{"formula": "CsZrBr3", "sg": "P-6m2, #187", "xc": "r2SCAN+rVV10", "volume [Å³ per atom]": 32}
{"formula": "Cs7Co3O10", "sg": "P1, #1", "xc": "r2SCAN+U", "volume [Å³ per atom]": 24}
{"formula": "LiMnTe2", "sg": "P3m1, #156", "xc": "DFT-r2SCAN", "volume [Å³ per atom]": 30}
{"formula": "lithium thioantimonate", "sg": "Pmn21, #31", "xc": "DFT-PBEsol", "volume [Å³ per atom]": 21}